Calculated properties

wolframite-type NiMoO4 [#13], substitutional Fe impurity at the Ni site (FeNi), 1 in 4
functional: r²SCAN
remark: not the ground state
a: 4.586 Å
unit cell dimension b: 5.662 Å
cell parameter along the c axis: 4.878 Å
mean distance between the dopant and its 6 nearest neighbours: 2.045 Å
relative change in mean atomic volume: 0.671 %

Pd2NiAu3Sn6 [C2/m]
functional: r²SCAN
a: 21.61 Å
unit cell dimension b: 4.144 Å
cell parameter along the c axis: 5.550 Å
density ρ: 10.52 g/cm3
mean nearest-neighbour distance: 2.697 Å
cell angle beta (conventional cell): 90.12 degrees